First-principles data

W3MoSi2C6 in P3m1 by HSE06 hybrid DFT => energy of formation 0.4 eV per atom